crystal & space group & case & lab value & theory & result \\
\hline
orthorhombic Sc$_{2}$H & Pmc2$_{1}$ & - & - & GGA-PBE & density 2.93 g/cm³; energy above competing phases 9 meV/atom; cohesive energy 3.83 eV/atom; states at Fermi level 0.82 per eV per atom \\
NaB3O5 & C2221 & no spin & (Na2O)0.25(B2O3)0.75 (alloy, amorphous): density = 2.266 g/cm³ (annealed glass, batch composition, Archimedes in kerosene) & r2SCAN+rVV10 & density 2.66 g/cm³; cohesive energy 6.37 eV/atom \\